DFT results

Within DD-PBE0 on HSE06 geometries, the vacancy-C pair (V$_{\mathrm{Si}}$–C$_{\mathrm{Si}}$) in zinc-blende Si$_{0.5}$Ge$_{0.5}$ in #216 (an ordered alloy, charge +1, spin 1/2, about Cs symmetry, nucleus: Ge with 1 C at 2.07 Å and 2 Si at 2.47 Å, with the most spin) (remark: sensitive to the k-mesh; the isotropic part lacks core polarization) is found to have an isotropic ⁷³Ge hyperfine constant of -122 MHz and a uniaxial part (A∥ − A$_{iso}$)/2 of the Ge-73 hyperfine tensor of -15.0 MHz.
Within DD-PBE0 on HSE06 geometries, the C-C pair (C$_{\mathrm{i}}$–C$_{\mathrm{i}}$) in C in #227 (charge -1, spin 1/2, about C1 symmetry, nucleus: C with 4 C at 1.53 to 1.55 Å, 2.4 Å from the atom with the most spin) is found to have a carbon-13 contact hyperfine coupling of 31.8 MHz, a dipolar ¹³C hyperfine coupling constant T (A∥ = a$_{iso}$ + 2T) of 1.76 MHz and a site spin magnetisation (Voronoi-cell integration) of 0.021 electrons.
W_4 cluster on uncovered β-Si$_3$N$_4$(0001) (putative global minimum, unreacted with the surface) was studied in PBEsol (remark: the same calculation in r2SCAN+rVV10 missed its lab check; the surface is metastable, as it has a lower form), where its cluster binding energy per atom vs. separated adatoms on the surface (positive = bound) equals 0.05 eV, its energy cost of splitting off one atom as an isolated adatom equals -0.37 eV, its excess energy per atom relative to the bulk metal equals 1.68 eV and its mean adsorption energy per atom relative to free atoms (positive = exothermic) equals 7.47 eV.
The reaction [C4H9O3P]H* + Ru(EtCp)(dmpd) → [C4H9O3P]Ru(EtCp)* + Hdmpd (Ru(EtCp)(dmpd) = (2,4-dimethylpentadienyl)(ethylcyclopentadienyl)ruthenium) at a full inhibitor layer of butylphosphonic acid (bound by BuPO3H2 → PC4H10O3* + ½ H2; 5.6 per nm²), less one molecule per cell, on clean TiN(100) (A = 1.78 nm², P = 10 Pa) was studied in transition-state theory on rev-vdW-DF2//r²SCAN+rVV10 (remark: not checked against measurements; from a constrained structure, not a true saddle; with estimated vibrations), where its activation energy of the reaction from the adsorbed state, from the local Arrhenius slope at 250 °C equals 4.54 eV, its log10 of the first-order rate constant for reaction of the adsorbed species, in s⁻¹, at 250 °C equals -30.2 and its log10 of the reactive sticking coefficient at 250 °C equals -44.3.
The band of the C-C stretch of CH bonded to two C and Hf (2 modes per cell) at the reacting site after the step O-H* + HfCp(NMe2)3 → O-Hf(C5H5)(NMe2)2* + HNMe2 on hydroxylated α-cristobalite SiO$_2$(101) (single silanols, 4.9 OH/nm²) (1.6 nm² supercell) was studied in rev-vdW-DF2 (remark: not checked against measurements; the product may have lower forms), where its out-of-plane IR intensity per cell equals 0.0 km/mol.
The etch step *Zn + *OH + HCl(g) → *Zn-Cl + H2O(g) (HCl turning OH into H2O, with its Cl going to Zn) on a-InGaZnO$_4$ with 6.9 OH/nm² (surface unit cell of 1.16 nm²) was studied in ωB97M-V//r²SCAN+rVV10 (remark: not checked against measurements; one patch of a glass that a learned potential made; the surface is metastable, as it has a lower form), where its energy of reaction at the most favorable site found, from isolated reactants to desorbed products equals -0.83 eV.
Within rev-vdW-DF2, Si$_2$H$_6$ adsorbed on Br-precovered Mo(110) with 6.2 Br atoms per nm² (1.12 nm² surface supercell) (remark: this method missed its lab check on clean surfaces; an adsorbed state may be short-lived; only a state on top of the layer, and a chemisorbed one may have been missed; it may split as it lands) is found to have an E$_{ad}$ (negative = bound) of -0.34 eV.
ordinary Ge–Ge bond in the vicinity of the Ge(001)/GeO$_2$ interface (1.1 Å into the Ge from interface 1, total charge +1, reaction: Ge-H-Ge → Ge-Ge + H on a nearby anion) was studied in r²SCAN + transition-state theory with a kT/h prefactor (remark: one path at one site in one model; more than one step, with one saddle converged; the products have a lower arrangement; not checked against measurements), where its decadic logarithm of the ZPVE-corrected rate constant of the reverse reaction in s⁻¹ at 125 °C equals -1.8 and its decadic logarithm of the ZPVE-corrected rate constant of the reverse reaction in s⁻¹ at 400 °C equals 4.4.